Calculated properties

Calculations on a nearest-neighbor Te(Si)–O(i) pair in diamond cubic silicon (Fd-3m) (charge +1, Cs symmetry, atom: the defect's O, with 2 Si as neighbours) with r2SCAN meta-GGA yield a largest principal self-force constant with all other atoms frozen of 61.1 eV/Å², an on-site force constant along the intermediate principal axis (all other atoms fixed) of 2.78 eV/Å² and an on-site force constant along the softest direction (all other atoms fixed) of 1.16 eV/Å².